First-principles data

Q: What does LDA give for polar orthorhombic (Pca21) ZrO2 with Se on 1.56% of the anion sites (stress-free, Zr32O63Se cell)?
A: The average low-frequency dielectric constant at constant strain is 25.2, the ε_11^S (static, a = long axis) is 22.0, the ε_b at fixed strain (static) is 27.6 and the ε_cc(0) at fixed strain, c being the polar axis is 25.9.

Task: estimate the r2SCAN result for monoclinic (P21/c) ZrO2 with Sn on 3.12% of the cation sites and uncompensated vacancies on 3.12% of the O sites (stress-free, one quasi-random Zr31SnO62 cell) (remark: not checked against measurements).
Answer: average low-frequency dielectric constant at constant strain 20.4, mean high-frequency relative permittivity 5.10, lowest principal static dielectric constant at constant strain 17.1, middle principal static relative permittivity at fixed strain 21.5 and largest principal static relative permittivity ε^S 22.6

Task: estimate the HSE06 result for tetragonal (P42/nmc) HfO2 with Ce on 3.12% of the cation sites (stress-free, one quasi-random Hf31CeO64 cell) (remark: the same calculation in r2SCAN+rVV10 missed its lab check; functionals disagree widely).
Answer: average low-frequency dielectric constant at constant strain 80.7, lowest principal static dielectric constant at constant strain 17.7, middle principal static relative permittivity at fixed strain 112.2 and largest principal static relative permittivity ε^S 112.2

Task: estimate the LDA result for P21/c Hf0.5Zr0.5O2 co-doped with 12.5% Y and 6.25% Ge on the cation sublattice, charge-compensated by vacancies on 3.12% of O sites (stress-free, one quasi-random Hf13Zr13Y4Ge2O62 cell).
Answer: average low-frequency dielectric constant at constant strain 17.7, lowest principal static dielectric constant at constant strain 15.1, middle principal static relative permittivity at fixed strain 18.4 and largest principal static relative permittivity ε^S 19.6

Task: estimate the LDA result for P42/nmc tetragonal HfO2, In on 6.25% of cation sites, compensating O vacancies on 1.56% of O sites (clamped to the polar phase's (111) plane at 0% biaxial strain, in its own lowest orientation, one quasi-random Hf30In2O63 cell) (remark: the same calculation in r2SCAN+rVV10 missed its lab check; the tetragonal cell is distorted, and is tetragonal only on average).
Answer: average low-frequency dielectric constant at constant strain 29.1, clamped out-of-plane static dielectric constant, with the fourfold axis tilted about 55° from the normal 30.0, lowest principal static dielectric constant at constant strain 20.3, middle principal static relative permittivity at fixed strain 31.4 and largest principal static relative permittivity ε^S 35.5

Task: estimate the r²SCAN+rVV10 result for monoclinic ZrO2, space group P21/c, doped with gallium (6.25% of cation sites) and containing 1.56% compensating oxygen vacancies (clamped to the polar phase's (001) plane at +3% biaxial strain, in its own lowest orientation, one quasi-random Zr30Ga2O63 cell) (remark: not checked against measurements).
Answer: average low-frequency dielectric constant at constant strain 19.7, static out-of-plane κ at fixed strain, long and twofold axes in the film plane 21.6, mean high-frequency relative permittivity 4.79, lowest principal static dielectric constant at constant strain 16.8, middle principal static relative permittivity at fixed strain 20.4 and largest principal static relative permittivity ε^S 22.0

Task: estimate the r²SCAN+rVV10 result for polar orthorhombic (Pca21) Hf0.5Zr0.5O2 with La on 12.5% of the cation sites and Ta on 12.5% of the cation sites (stress-free, one quasi-random Hf12Zr12La4Ta4O64 cell) (remark: the polar phase is strongly distorted).
Answer: average low-frequency dielectric constant at constant strain 38.3, ε_11^S (static, a = long axis) 23.1, ε_b at fixed strain (static) 36.5 and ε_cc(0) at fixed strain, c being the polar axis 55.4

Task: estimate the PBEsol result for monoclinic HfO2, space group P21/c, doped with beryllium (3.12% of cation sites) and containing 1.56% compensating oxygen vacancies (clamped to the polar phase's (001) plane at +2% biaxial strain, in its own lowest orientation, one quasi-random Hf31BeO63 cell) (remark: not checked against measurements).
Answer: average low-frequency dielectric constant at constant strain 17.9, static out-of-plane κ at fixed strain, long and twofold axes in the film plane 20.1, mean high-frequency relative permittivity 4.86, lowest principal static dielectric constant at constant strain 15.1, middle principal static relative permittivity at fixed strain 18.5 and largest principal static relative permittivity ε^S 20.1

Task: estimate the r2SCAN result for monoclinic (P21/c) HfO2 with La on 12.5% of the cation sites and Nb on 12.5% of the cation sites (stress-free, one quasi-random Hf24La4Nb4O64 cell).
Answer: average low-frequency dielectric constant at constant strain 22.2, lowest principal static dielectric constant at constant strain 17.4, middle principal static relative permittivity at fixed strain 22.5 and largest principal static relative permittivity ε^S 26.8

Task: estimate the PBEsol result for o-ZrO2 (Pca2₁, polar) ((111) film at -1% biaxial strain) (remark: not checked against measurements).
Answer: average low-frequency dielectric constant at constant strain 25.5, low-frequency dielectric constant along the growth direction at constant strain 26.3, mean high-frequency relative permittivity 5.53, ε_11^S (static, a = long axis) 22.0, ε_b at fixed strain (static) 27.8 and ε_cc(0) at fixed strain, c being the polar axis 26.7

Q: What does r²SCAN+rVV10 give for polar orthorhombic (Pca21) ZrO2 with La on 6.25% of the cation sites and compensating vacancies on 1.56% of the O sites ((001) film at -3% biaxial strain, one quasi-random Zr30La2O63 cell) (remark: not checked against measurements)?
A: The average low-frequency dielectric constant at constant strain is 24.5, the low-frequency dielectric constant along the growth direction at constant strain is 28.7, the mean high-frequency relative permittivity is 5.05, the ε_11^S (static, a = long axis) is 20.6, the ε_b at fixed strain (static) is 24.3 and the ε_cc(0) at fixed strain, c being the polar axis is 28.7.

Task: estimate the r²SCAN+rVV10 result for polar orthorhombic (Pca21) ZrO2 with Sr on 3.12% of the cation sites and compensating vacancies on 1.56% of the O sites ((001) film at +3% biaxial strain, one quasi-random Zr31SrO63 cell) (remark: not checked against measurements).
Answer: average low-frequency dielectric constant at constant strain 29.7, low-frequency dielectric constant along the growth direction at constant strain 31.9, mean high-frequency relative permittivity 4.96, ε_11^S (static, a = long axis) 22.8, ε_b at fixed strain (static) 34.4 and ε_cc(0) at fixed strain, c being the polar axis 31.9

Q: What does LDA give for tetragonal (P42/nmc) ZrO2 with Ba on 3.12% of the cation sites and compensating vacancies on 1.56% of the O sites (clamped to the polar phase's (111) plane at +3% biaxial strain, in its own lowest orientation, one quasi-random Zr31BaO63 cell) (remark: the same calculation in r2SCAN+rVV10 missed its lab check; the tetragonal cell is distorted, and is tetragonal only on average; linear only in small fields)?
A: The average low-frequency dielectric constant at constant strain is 27.8, the clamped out-of-plane static dielectric constant, with the fourfold axis tilted about 55° from the normal is 25.7, the lowest principal static dielectric constant at constant strain is 21.6, the middle principal static relative permittivity at fixed strain is 26.0 and the largest principal static relative permittivity ε^S is 35.7.

Q: What does r2SCAN give for Ge-doped monoclinic Hf0.5Zr0.5O2 (P21/c) with 6.25% of cation sites substituted (clamped to the polar phase's (111) plane at -1% biaxial strain, in its own lowest orientation, one quasi-random Hf15Zr15Ge2O64 cell) (remark: not checked against measurements; the monoclinic phase is strongly distorted)?
A: The average low-frequency dielectric constant at constant strain is 23.2, the out-of-plane static dielectric constant at constant strain, long axis about 55° and twofold axis about 55° off the film normal, the normal lying in its acute angle is 21.1, the mean high-frequency relative permittivity is 4.67, the lowest principal static dielectric constant at constant strain is 16.3, the middle principal static relative permittivity at fixed strain is 23.0 and the largest principal static relative permittivity ε^S is 30.4.

Task: estimate the PBEsol result for Ba-site-substituted BaZrO3 in the perovskite structure (4 Ca per 8 f.u.) (one quasi-random cell, stress-free, space group Pm, pseudocubic axes a ≤ b ≤ c, single domain at 0 K and fixed strain) (remark: the same calculation in r2SCAN+rVV10 missed its lab check; the perovskite cell's tilts and polarity may come from its cation order; the cell is polar, so this may be a frozen ferroelectric's response).
Answer: avg. static dielectric constant κ 45.3, static dielectric constant along a 42.6, static dielectric constant along b 54.3 and static dielectric constant along c 39.0

Q: What does r2SCAN give for Ce-doped t-ZrO2 (P42/nmc, 6.25% Ce on cation sites) (clamped to the polar phase's (001) plane at -3% biaxial strain, in its own lowest orientation, one quasi-random Zr30Ce2O64 cell) (remark: the same calculation in r2SCAN+rVV10 missed its lab check)?
A: The average low-frequency dielectric constant at constant strain is 43.5, the out-of-plane static dielectric constant at fixed strain, with the fourfold axis along the film normal is 18.7, the lowest principal static dielectric constant at constant strain is 18.7, the middle principal static relative permittivity at fixed strain is 49.1 and the largest principal static relative permittivity ε^S is 62.8.

Q: What does LDA give for the tetragonal polymorph of Hf0.5Zr0.5O2 (P42/nmc) (stress-free, one quasi-random Hf16Zr16O64 cell) (remark: the same calculation in r2SCAN+rVV10 missed its lab check; functionals disagree widely)?
A: The average low-frequency dielectric constant at constant strain is 46.2, the lowest principal static dielectric constant at constant strain is 19.2, the middle principal static relative permittivity at fixed strain is 59.3 and the largest principal static relative permittivity ε^S is 60.1.

Q: What does LDA give for HfO2 in the monoclinic P21/c phase, La substituting on 3.12% of cation sites and F on 1.56% of anion sites (stress-free, one quasi-random Hf31LaO63F cell)?
A: The average low-frequency dielectric constant at constant strain is 17.6, the lowest principal static dielectric constant at constant strain is 14.4, the middle principal static relative permittivity at fixed strain is 18.4 and the largest principal static relative permittivity ε^S is 20.1.

Task: estimate the PBEsol result for polar orthorhombic (Pca21) Hf0.5Zr0.5O2 with Al on 12.5% of the cation sites and Nb on 12.5% of the cation sites (stress-free, one quasi-random Hf12Zr12Al4Nb4O64 cell).
Answer: average low-frequency dielectric constant at constant strain 26.7, ε_11^S (static, a = long axis) 20.8, ε_b at fixed strain (static) 29.3 and ε_cc(0) at fixed strain, c being the polar axis 30.1

Q: What does LDA give for polar orthorhombic (Pca21) ZrO2 with Sr on 6.25% of the cation sites and compensating vacancies on 3.12% of the O sites (stress-free, one quasi-random Zr30Sr2O62 cell)?
A: The average low-frequency dielectric constant at constant strain is 25.2, the ε_11^S (static, a = long axis) is 21.7, the ε_b at fixed strain (static) is 25.6 and the ε_cc(0) at fixed strain, c being the polar axis is 28.4.

Task: estimate the HSE06 result for oxygen-deficient m-Hf0.75Zr0.25O2, S.G. P21/c, 3.12% of the oxygen sublattice vacant without charge compensation (stress-free, one quasi-random Hf24Zr8O62 cell) (remark: not checked against measurements).
Answer: average low-frequency dielectric constant at constant strain 17.6, mean high-frequency relative permittivity 4.65, lowest principal static dielectric constant at constant strain 14.8, middle principal static relative permittivity at fixed strain 18.0 and largest principal static relative permittivity ε^S 20.0

Q: What does r²SCAN+rVV10 give for monoclinic (P21/c) HfO2 with Si on 6.25% of the cation sites (clamped to the polar phase's (001) plane at +1% biaxial strain, in its own lowest orientation, one quasi-random Hf30Si2O64 cell) (remark: not checked against measurements)?
A: The average low-frequency dielectric constant at constant strain is 17.4, the static out-of-plane κ at fixed strain, long and twofold axes in the film plane is 19.6, the mean high-frequency relative permittivity is 4.49, the lowest principal static dielectric constant at constant strain is 14.9, the middle principal static relative permittivity at fixed strain is 17.4 and the largest principal static relative permittivity ε^S is 19.8.

Q: What does r2SCAN give for monoclinic (P21/c) ZrO2 with Ca on 3.12% of the cation sites and Ta on 6.25% of the cation sites (stress-free, one quasi-random Zr29Ta2CaO64 cell)?
A: The average low-frequency dielectric constant at constant strain is 20.5, the lowest principal static dielectric constant at constant strain is 16.7, the middle principal static relative permittivity at fixed strain is 21.6 and the largest principal static relative permittivity ε^S is 23.4.

Task: estimate the HSE06 result for P21/c ZrO2 co-doped with 6.25% La and 6.25% Gd on the cation sublattice, charge-compensated by vacancies on 3.12% of O sites (stress-free, one quasi-random Zr28La2Gd2O62 cell).
Answer: average low-frequency dielectric constant at constant strain 20.2, lowest principal static dielectric constant at constant strain 17.5, middle principal static relative permittivity at fixed strain 20.7 and largest principal static relative permittivity ε^S 22.4

Q: What does HSE06 give for P42/nmc tetragonal ZrO2, Sm on 6.25% of cation sites, compensating O vacancies on 1.56% of O sites (stress-free, one quasi-random Zr30Sm2O63 cell) (remark: the same calculation in r2SCAN+rVV10 missed its lab check)?
A: The average low-frequency dielectric constant at constant strain is 45.3, the lowest principal static dielectric constant at constant strain is 21.6, the middle principal static relative permittivity at fixed strain is 56.6 and the largest principal static relative permittivity ε^S is 57.8.

Task: estimate the LDA result for P42/nmc tetragonal Hf0.5Zr0.5O2, Sc on 6.25% of cation sites, compensating O vacancies on 1.56% of O sites (clamped to the polar phase's (111) plane at +1% biaxial strain, in its own lowest orientation, one quasi-random Hf15Zr15Sc2O63 cell) (remark: the same calculation in r2SCAN+rVV10 missed its lab check; functionals disagree widely).
Answer: average low-frequency dielectric constant at constant strain 619.6, clamped out-of-plane static dielectric constant, with the fourfold axis tilted about 55° from the normal 31.9, lowest principal static dielectric constant at constant strain 20.3, middle principal static relative permittivity at fixed strain 38.1 and largest principal static relative permittivity ε^S 1800.5

Task: estimate the r²SCAN+rVV10 result for Si-doped monoclinic ZrO2 (P21/c) with 6.25% of cation sites substituted (clamped to the polar phase's (111) plane at -2% biaxial strain, in its own lowest orientation, one quasi-random Zr30Si2O64 cell) (remark: not checked against measurements; the monoclinic phase is strongly distorted).
Answer: average low-frequency dielectric constant at constant strain 22.2, out-of-plane static dielectric constant at constant strain, long axis about 55° and twofold axis about 55° off the film normal, the normal lying in its acute angle 20.1, mean high-frequency relative permittivity 4.77, lowest principal static dielectric constant at constant strain 16.7, middle principal static relative permittivity at fixed strain 21.5 and largest principal static relative permittivity ε^S 28.5

Task: estimate the PBEsol result for Be-doped rock-salt MgO (1 Be replacing Mg in 16 formula units) ((001) film at +2% biaxial strain, space group Cm, pseudocubic axes a ≤ b, single domain at 0 K and fixed strain) (remark: the same calculation in r2SCAN+rVV10 missed its lab check; r2SCAN+rVV10 misses the rise in permittivity seen in real (Be,Mg)O films).
Answer: avg. static dielectric constant κ 11.5, through-thickness static relative permittivity 9.09, static dielectric constant along a 12.7, static dielectric constant along b 12.7 and static dielectric constant along c 9.10

Q: What does r²SCAN+rVV10 give for Hf0.5Zr0.5O2 (polar orthorhombic, Pca2_1) with Ca on 3.12% of cation sites and O-site vacancies of which 1.56% of O sites are compensating and 3.12% uncompensated (stress-free, one quasi-random Zr16Hf15CaO61 cell) (remark: not checked against measurements)?
A: The average low-frequency dielectric constant at constant strain is 23.8, the mean high-frequency relative permittivity is 5.30, the ε_11^S (static, a = long axis) is 20.4, the ε_b at fixed strain (static) is 25.1 and the ε_cc(0) at fixed strain, c being the polar axis is 25.7.

Task: estimate the r²SCAN+rVV10 result for HfO2 with the monoclinic P21/c structure and dual cation substitution by Al (6.25%) and Nb (6.25%) (clamped to the polar phase's (001) plane at -2% biaxial strain, in its own lowest orientation, one quasi-random Hf28Al2Nb2O64 cell) (remark: not checked against measurements).
Answer: average low-frequency dielectric constant at constant strain 17.7, out-of-plane static dielectric constant (constant strain, long axis parallel to the film normal, twofold axis perpendicular to it) 15.1, mean high-frequency relative permittivity 4.68, lowest principal static dielectric constant at constant strain 14.7, middle principal static relative permittivity at fixed strain 19.0 and largest principal static relative permittivity ε^S 19.3

Q: What does r²SCAN+rVV10 give for monoclinic HfO2, space group P21/c, doped with lutetium (12.5% of cation sites) and containing 3.12% compensating oxygen vacancies (stress-free, one quasi-random Hf28Lu4O62 cell)?
A: The average low-frequency dielectric constant at constant strain is 16.4, the lowest principal static dielectric constant at constant strain is 14.0, the middle principal static relative permittivity at fixed strain is 16.9 and the largest principal static relative permittivity ε^S is 18.3.

Q: What does LDA give for polar orthorhombic (Pca21) ZrO2 with Zn on 3.12% of the cation sites and compensating vacancies on 1.56% of the O sites ((001) film at -2% biaxial strain, one quasi-random Zr31ZnO63 cell) (remark: not checked against measurements)?
A: The average low-frequency dielectric constant at constant strain is 24.6, the low-frequency dielectric constant along the growth direction at constant strain is 29.0, the mean high-frequency relative permittivity is 5.46, the ε_11^S (static, a = long axis) is 20.1, the ε_b at fixed strain (static) is 24.6 and the ε_cc(0) at fixed strain, c being the polar axis is 29.0.